First-principles data

K2NiF4-type dicalcium germanate, (001) plane strained biaxially by +1.5%, remaining dimensions unchanged by B1WC => theoretical min. direct gap 5.070 eV